crystal; symmetry; system; method; result
Fe14MnCo; I4/mmm; -; DFT (PBEsol); "density of states within about 0.4 eV of the Fermi level 0.982 states/eV per atom; spin polarisation near the Fermi level 32.61 %; largest spin moment on one atom 2.222 μB"
VSn4; I-42m; ε_[100] = +2%, uniaxial; rMS-RPBEl; net moment 0.0 μB/atom